At the level of a mean-field microkinetic model on optB88-vdW//rev-vdW-DF2 (worse than guessing on published processes), Ru growth on the Ru(10$\bar{1}$1) surface by thermal ALD with Ru(EtCp)2 as precursor and O$_{2}$ followed by H$_{2}$ as co-reactants (doses: 10 Pa for 2 s then 100 Pa for 10 s then 100 Pa for 10 s, with 5 s purges) (remark: this model missed its lab check; the model has no sink for the precursor's carbon, so any that stays limits growth; saturation is unsure, as dense layers rebuild the surface; no growth of Ru; that may be false, as this functional puts deposition too far uphill) shows a net Ru growth per cycle at 100 °C of 0.00 atoms/nm².